DFT results

crystal & space group & theory & modulus of rigidity (Hill average) [GPa] & Young's modulus (Voigt–Reuss–Hill average) [GPa] & ν$_{VRH}$ & longitudinal sound speed in the polycrystalline material [km s⁻¹] & v$_t$ (polycrystal) [km s⁻¹] & Debye characteristic temperature from elastic data [K] \\
\hline
Hf2GeSiO8 & Cmm2 & PET-OMat-S (machine-learned potential) & 120.9 & 304.8 & 0.260 & 7.029 & 4.002 & 600.4 \\